crystal  space group  method  remark  maximum on-site magnetic moment [μ_B]  saturation magnetization [T]  min(E_non-FM) − EFM [meV per magnetic atom]
Mg₂MnF₆  P3̄1m  r²SCAN+U  the magnetic order is undecided  4.32  0.00  0.0